Calculations on HfAsP [No. 129] with r²SCAN yield a mean atomic volume of 17 Å³/atom. With r²SCAN, we obtain for strontium iridium oxide (Sr5Ir3O12) [No. 189] a mean combined spin moment of each Ir atom and the polarization it induces of 1.63 Bohr magnetons. With r2SCAN+U, we obtain for Mg3Ti4(PO4)6 [No. 2] a second-order elastic constant C24 of 6.0 GPa, a second-order elastic constant C25 of -7.9 GPa, a second-order elastic constant C26 of 2.5 GPa, a second-order elastic constant C34 of -1.0 GPa, a second-order elastic constant C35 of -7.2 GPa and a second-order elastic constant C36 of 0.5 GPa. With r²SCAN, we obtain for lithium copper niobium sulfide (Li2CuNbS4) [No. 31] an abs(CQ) for Cu of 9.64 MHz, a highest Cu NQR frequency of 4.83 MHz, a Nb-site Vzz of -1.65 ×10²¹ V/m², a Nb-site field-gradient asymmetry parameter of 0.88, an abs(CQ) for Nb of 12.7 MHz and a highest Nb NQR frequency of 1.98 MHz. With r2SCAN+rVV10, we obtain for the Ag-Au-Bi compound AgAuBi6 [No. 148] a DOS at the Fermi level of 0.51 per eV per atom. Calculations on the Y-Pt-Sn compound Y4Pt3Sn [No. 25] with r²SCAN yield a DOS at the Fermi level of 0.73 per eV per atom. Calculations on HgGeS [No. 59] with HSE yield a calculated VBM–CBM gap of 0.0 eV. With r²SCAN, we obtain for the Cu-Au-Ga compound Cu4AuGa [No. 59] a mean Cu Bader volume of 11.8 Å³, a mean Au Bader volume of 18.5 Å³ and a mean Ga Bader volume of 12.6 Å³. With r²SCAN, we obtain for the Hf-Nb-Zn compound HfNbZn6 [No. 123] an average Hf Bader charge of 1.38 e, an average Nb Bader charge of 0.81 e and an average Zn Bader charge of -0.37 e. Calculations on Na2MnSe2S [No. 12] with r²SCAN yield an electron density-of-states effective mass of 4.0 m0, a CB effective density of states at 300 K of 2e+20 per cm³, an energy separation to the next conduction band of the same spin of 0.00 eV, a hole effective mass mh* of 0.95 m0, a hole density-of-states effective mass of 1.3 m0 and an effective valence band density of states (300 K) of 3.9e+19 per cm³. Calculations on Th4PaO10 [I4/m] with r²SCAN yield an electron density-of-states effective mass of 4.1 m0, a CB effective density of states at 300 K of 2.1e+20 per cm³, an energy separation to the next conduction band of the same spin of 0.15 eV, an energy of the opposite-spin conduction band minimum above the CBM of 0.23 eV, a hole effective mass mh* of 7.1 m0 and a hole density-of-states effective mass of 4.2 m0. With r2SCAN+rVV10, we obtain for Cs3Ce2AgSe6 [C2/m] a hole effective mass along [10−1] of 0.92 m0, a hole effective mass along the b axis of 9.1 m0 and a hole effective mass at 9° from [101] of 15 m0. With r2SCAN+rVV10 shifted to the HSE06 gap, we obtain for VOF3 [Cmc21] a refractive index na at 589 nm of 1.91, an index of refraction along b at a wavelength of 589 nm of 1.97 and a c-axis refractive index at 589 nm of 1.93. Calculations on palladium aluminum silicide (PdAl6Si2) [No. 189] with r²SCAN yield a real permittivity ε′ at 633 nm of -5.8 and an optical dielectric constant (imaginary part, 633 nm) of 53. With r²SCAN, we obtain for the Ba-Ni-Rh-Zn compound Ba2NiRhZn6 [No. 166] a shear modulus of 23.1 GPa, an E-modulus of 61.2 GPa, a Poisson's ratio of 0.33, a volumetric mass density of 6.44 g cm⁻³, a K of 58.2 GPa and an A^U of 4.3. With r2SCAN+rVV10, we obtain for chromium niobium telluride (CrNbTe4) [No. 10] a mean Cr Bader volume of 11.8 Å³, a mean Nb Bader volume of 15.4 Å³ and a mean Te Bader volume of 34.4 Å³.